Calculated properties

At the r2SCAN meta-GGA level, the complex formed by C replacing O and C replacing O in alpha-quartz SiO2 (charge -1, C1 symmetry, local vibrational mode: the highest of 2, shared by the defect's C and C, in a phonon gap) (remark: its lab check passed, but had no case like this) shows a harmonic wavenumber of 1026 cm-1 and a harmonic wavenumber (¹³C in place of ¹²C at both of the defect's C) of 1004 cm-1.

At the r2SCAN+rVV10 level, the band of the scissor of SiH2 bonded to Ge and Si (one mode per cell) at the reacting site after the step Si2H6(g) → Si2H5* + H* (at the two atoms of one dimer (bare Si and bare Ge)) on otherwise H-passivated Si(001)-(2×1) surface (simulation cell of 2.4 nm²) (remark: the product may have lower forms) shows a harmonic wavenumber of 918 cm-1 and a harmonic wavenumber with D in place of H of 664 cm-1.